Calculated properties

Formula  Case  Method  Remark  Result
gas-phase reaction MoOF3 → MoF3 + O  -  a collision-limit estimate on PBE0-D3(BJ) with Lindemann falloff  not checked against measurements  log10(k_max / s⁻¹) at 300 °C in 100 Pa N₂, with k_max an upper bound on the rate constant -34.8
[Ce(HO₂)₃(H₂O)₃] in aqueous solution  roughly tricapped trigonal prismatic, doublet, ligand bound by 3 O and 3 OH, protonated at coordinated O ×3; ligand, in any protonation state: peroxide  ωB97M-V/SMD//B3LYP-D4 with no outer waters  -  q_IAO(Ce) 1.24 e; ⟨q_IAO(HO₂)⟩ per ligand -0.55 e; mean IAO charge of the aqua ligands 0.14 e; charge of the most positive hydrogen atom in the intrinsic atomic orbital basis 0.425 e; integrated spin density on Ce 1.02